Relaxed structures from a DFT study of Ca on Al's site next to Hf on Al's site in Al2O3 (R-3c)

They can include metastable forms, forms that only their symmetry keeps from distorting, and reference structures, such as a clean host or a free molecule. Many lattices were held, and may come from another functional. Learned potentials proposed many of the starting structures, and made any amorphous part.

A supercell with the defect (74 Al, 1 Ca, 1 Hf and 114 O atoms, charge +2, net moment 2 μB), relaxed in HSE06:
190
Lattice="4.7596 10.9917 -4.3321 7.1393 -9.6178 -4.3321 -11.8989 -1.374 -4.3321" pbc="T T T"
Al 0.039 0.003 -11.102
Al 0.042 -2.793 -10.631
Al -2.355 1.426 -10.633
Al 2.408 1.378 -10.591
O -0.924 -4.137 -9.761
O -3.178 -2.982 -9.791
O 1.676 -2.88 -9.768
O -0.588 -1.264 -9.796
O 4.047 -1.267 -9.753
O 1.502 0.018 -9.756
O 6.239 0 -9.762
O -3.361 0.12 -9.799
O -0.705 1.268 -9.767
O -3.1 2.875 -9.765
O -0.924 4.124 -9.759
O -3.111 -5.426 -9.742
O 4.051 1.261 -9.75
O 1.66 2.844 -9.743
O -3.117 5.379 -9.746
Al -4.773 -5.506 -8.908
Al 0.013 -5.505 -8.91
Hf -2.383 -1.378 -8.903
Al 2.398 -1.385 -8.944
Al 7.139 -1.387 -8.922
Al 4.762 2.748 -8.901
Al -4.753 2.757 -8.939
Al 0.01 2.77 -8.917
Al -2.4 6.863 -8.907
Al -4.748 -8.243 -8.422
Al -2.38 -4.233 -8.411
Al 2.397 -4.137 -8.449
Al -4.854 0.046 -8.42
Al 4.77 0.008 -8.438
Al 9.522 -0.006 -8.418
Al 0.104 0.061 -8.434
Al -2.375 4.14 -8.443
Al 2.381 4.102 -8.417
Al -4.747 8.245 -8.42
O -3.829 -9.619 -7.595
O -6.404 -8.354 -7.598
O -1.659 -8.359 -7.573
O -4.035 -6.766 -7.58
O 0.732 -6.759 -7.573
O -6.228 -5.503 -7.603
O -1.444 -5.534 -7.564
O 3.319 -5.503 -7.594
O -4.043 -4.252 -7.597
O 0.759 -4.266 -7.601
O 5.496 -4.239 -7.57
O -1.596 -2.761 -7.582
O -6.419 -2.632 -7.586
O 3.12 -2.64 -7.6
O 7.862 -2.643 -7.604
O 0.953 -1.373 -7.619
O 5.678 -1.376 -7.596
O 10.439 -1.379 -7.572
O -3.954 -1.329 -7.566
O -6.45 -0.095 -7.573
O 3.126 -0.094 -7.594
O 7.875 -0.11 -7.574
O -1.545 -0.002 -7.589
O -4.04 1.504 -7.618
O 0.766 1.513 -7.57
O 5.49 1.491 -7.594
O 10.257 1.479 -7.578
O -6.235 2.744 -7.589
O -1.437 2.78 -7.597
O 3.315 2.754 -7.575
O 8.068 2.753 -7.61
O -4.031 4.006 -7.597
O 0.735 4.007 -7.574
O 5.49 4.016 -7.578
O -6.405 5.596 -7.596
O -1.657 5.601 -7.577
O 3.107 5.606 -7.58
O -3.831 6.865 -7.583
O -6.396 8.121 -7.607
O -1.648 8.13 -7.578
O -4.019 9.728 -7.578
O 0.911 6.841 -7.534
Al 0.049 -2.807 -6.811
Al 9.51 -2.783 -6.76
Al -2.352 1.441 -6.825
Al 7.123 1.396 -6.766
Al -4.744 5.487 -6.756
Al -7.132 -6.859 -6.747
Al -2.394 -6.889 -6.723
Al 2.375 -6.85 -6.724
Al -4.779 -2.77 -6.725
Al 4.756 -2.753 -6.743
Al -7.168 1.379 -6.721
Al 2.411 1.399 -6.73
Al -0.013 5.477 -6.732
Al 4.754 5.482 -6.731
Al -2.374 9.613 -6.741
Al -4.768 -5.493 -6.259
Al -7.137 -1.367 -6.252
Al 7.086 -1.392 -6.297
Al 2.433 -1.307 -6.323
Al -9.527 2.733 -6.253
Al -4.833 2.747 -6.314
Al 0.026 2.743 -6.25
Al 4.756 2.761 -6.259
Al -2.369 6.864 -6.266
Al 2.38 -9.591 -6.233
Al -0.007 -5.517 -6.243
Al 4.76 -5.493 -6.234
Al 2.352 6.845 -6.248
Al 7.144 6.866 -6.229
Ca -2.324 -1.317 -5.835
O 1.539 -2.745 -5.522
O -3.139 2.669 -5.506
O 4.041 -9.735 -5.429
O 6.402 -8.156 -5.445
O 1.649 -8.117 -5.401
O -0.922 -6.879 -5.403
O 3.841 -6.858 -5.412
O -3.116 -5.656 -5.412
O 1.655 -5.593 -5.41
O 6.409 -5.622 -5.417
O -5.569 -4.043 -5.435
O -0.704 -4.011 -5.391
O 4.011 -4.008 -5.42
O -3.45 -2.983 -5.377
O 6.197 -2.761 -5.429
O -8.062 -2.745 -5.413
O -0.252 -1.58 -5.355
O -10.232 -1.489 -5.397
O -5.486 -1.465 -5.401
O 4.038 -1.481 -5.431
O -7.874 0.114 -5.404
O 1.715 0.136 -5.416
O 6.41 0.122 -5.43
O -3.267 0.55 -5.365
O -10.447 1.359 -5.415
O -5.728 1.404 -5.409
O -0.913 1.354 -5.395
O 3.858 1.386 -5.411
O -7.885 2.641 -5.408
O 1.664 2.637 -5.402
O 6.382 2.655 -5.421
O -5.487 4.227 -5.433
O -0.735 4.212 -5.407
O 4.023 4.242 -5.416
O -3.288 5.472 -5.42
O 1.45 5.478 -5.402
O 6.209 5.497 -5.418
O -0.736 6.741 -5.41
O 4.023 6.768 -5.435
O 6.421 8.345 -5.411
O 1.65 8.356 -5.424
O 3.833 9.61 -5.422
Al 4.76 -8.242 -4.586
Al -2.401 -4.198 -4.568
Al -9.516 -0.006 -4.566
Al 4.759 -0.008 -4.574
Al 2.379 4.122 -4.566
Al 4.768 8.24 -4.584
Al 2.419 -4.172 -4.514
Al 0.132 0.047 -4.523
Al -4.867 0.05 -4.52
Al -2.348 4.166 -4.523
Al 2.376 -6.88 -4.089
Al -4.776 -2.797 -4.09
Al 4.762 -2.741 -4.093
Al -7.173 1.398 -4.079
Al 2.428 1.39 -4.084
Al 0.012 5.49 -4.091
Al 4.752 5.489 -4.099
Al -0.016 -2.794 -3.965
Al -2.336 1.377 -3.976
O 3.108 -2.869 -3.257
O -1.684 -2.838 -3.288
O -3.995 -1.239 -3.326
O -1.453 -0.079 -3.337
O 3.106 5.376 -3.258
O 3.109 -5.395 -3.241
O 0.94 -4.131 -3.245
O 0.763 -1.279 -3.188
O -6.225 0.022 -3.232
O 3.307 -0.002 -3.246
O -4.025 1.288 -3.189
O 0.751 1.253 -3.236
O -1.643 2.863 -3.248
O 3.104 2.867 -3.239
O 0.92 4.114 -3.243
Al -2.397 -1.387 -2.38
Al 2.413 -1.38 -2.387
Al 0.017 2.747 -2.392
Al 0.038 -0.027 -1.889
